C3Nb4(13-1) slab (C2/c) by r²SCAN+rVV10 → electron work function 3.52 eV